bixbyite In2O3, Ta_In, In site with C2 symmetry, charge state +2 / HSE06 hybrid DFT / Ta–O interatomic distance (2 closest O neighbours): 1.95 Å / Ta–O bond-stretching stiffness for each of the 2 O atoms closest to Ta: 10.9 eV/Å² / interatomic distance r(Ta–O) to the 3rd through 4th closest O atoms: 1.97 Å / Ta–O bond-stretching force constant k (3rd–4th closest O atoms): 10.2 eV/Å² / Ta–O distance (5th to 6th nearest O atoms): 2.12 Å / Ta–O stretching force constant for the 5th to 6th nearest O atoms: 2.8 eV/Å²
monoclinic HfO2, Ta_Hf, q = +1 / r2SCAN meta-GGA / d(Ta–O) for the 4th nearest O atom: 2.07 Å / spring constant along the line from tantalum to the 4th closest oxygen atom: 4.6 eV/Å² / d(Ta–O) for the 5th nearest O atom: 2.08 Å / spring constant along the line from tantalum to the 5th closest oxygen atom: 5.1 eV/Å² / d(Ta–O) for the 6th nearest O atom: 2.18 Å / spring constant along the line from tantalum to the 6th closest oxygen atom: 1.4 eV/Å²